First-principles data

LiNOPb (R3m, no. 160) | DFT-LDA | enthalpy of formation -0.61 eV/atom
Cl4Cs2Mg (I4/mmm, no. 139) | r2SCAN meta-GGA | enthalpy of formation -2.28 eV/atom
CsLaO2 (R3m, no. 160) | revTPSS | enthalpy of formation -2.56 eV/atom
SnPtS3Se (C2/m) | BLYP (remark: doubtful: it includes the strain energy of another functional's geometry) | enthalpy of formation -0.28 eV/atom
Bi2Ca2CsRb (P4mm, no. 99) | BLYP | enthalpy of formation -0.83 eV/atom
CaGaMgZn2 (I-4m2, no. 119) | SG4 | enthalpy of formation -0.24 eV/atom
Sr3SSe2 (P-3m1) | DFT (PBEsol) | enthalpy of formation -2.11 eV/atom
NPTi2 (P63/mmc, no. 194) | HSE06 hybrid DFT | enthalpy of formation -1.54 eV/atom